Computed values

[transition-state theory on r2SCAN+rVV10 (no better than guessing on published processes)] amorphous Si3N4 with 4.3 NH2 and 4.3 NH per nm² versus amorphous SiO2 with 4.1 OH per nm², initial uptake of HfCl4 after the inhibitor bis(dimethylamino)dimethylsilane (100 Pa; a layer with a one-molecule gap in each cell wherever it stays), precursor at 10 Pa (remark: this method missed its lab check on sticking probabilities; first steps on ideal surfaces, not a film's selectivity; one patch of a glass that a learned potential made; the slab has a lower form; this approach missed its lab check on selectivity; uptake on Si3N4 may be too high; uptake on SiO2 may be too high): log10[uptake rate on Si₃N₄ / uptake rate on SiO₂] at 150 °C = 0.1, log10[uptake rate on Si₃N₄ / uptake rate on SiO₂] at 250 °C = 0.5, log10[uptake rate on Si₃N₄ / uptake rate on SiO₂] at 350 °C = 1.1